PBEsol at r2SCAN's lattice run on aluminum nitride (AlN), C_N–B_Al, q = -1, point group Cs finished: bond length r(B–C) in the defect centre = 1.636 Å